Task: estimate the r²SCAN+rVV10 result for one H2 molecule on a suspended 1H-MoS2 monolayer with a nanopore of one ring, three Mo and three S columns missing (chemisorbed) (remark: one such state, which may not be the lowest).
Answer: center-of-mass distance from the midplane of the sheet 0.92 Å, lateral COM distance from the defect centre 2.02 Å, tilt of the molecule's axis away from the membrane normal 90 deg, charge carried by the molecule according to Bader partitioning -0.02 e, shortest interatomic distance between the molecule's hydrogen and the sheet's molybdenum 1.97 Å and hydrogen-hydrogen bond length in the molecule 0.818 Å